Calculated properties

tetragonal Hf2Ir2BiSb (P-4m2, #115) by WC (remark: doubtful: it includes the strain energy of another functional's geometry) => E_mix (ref. HfIrSb and HfIrBi, both F-43m) 3.320 meV/atom
cubic Hf4Ir4BiSb3 (P-43m, #215) by r²SCANh => E_mix (ref. HfIrSb and HfIrBi, both F-43m) 1.933 meV/atom